First-principles data

When trigonal GeSnO$_4$ (P-3m1) (P = 2 GPa) is calculated with PBE, the hole conductivity effective mass (directional harmonic mean) is 2.789 m_0.
We ran rev-vdW-DF2 on GeBi2Sb2S7 (P3m1) and found that its hole conductivity effective mass (directional harmonic mean) is 0.413 m_0.
When SnSc2Te4 (R-3m) is calculated with rVV10, the hole conductivity effective mass (directional harmonic mean) is 0.484 m_0, the G$_{VRH}$ is 17.35 GPa, the aggregate Young's modulus Y (VRH) is 44.25 GPa, the elastic tensor component C$_{11}$ is 65.52 GPa and the elastic tensor component C$_{12}$ is 20.59 GPa.
When orthorhombic Al$_4$PAs$_2$Sb (Pmm2) is calculated with r2SCAN, the hole conductivity effective mass (directional harmonic mean) is 0.350 m_0.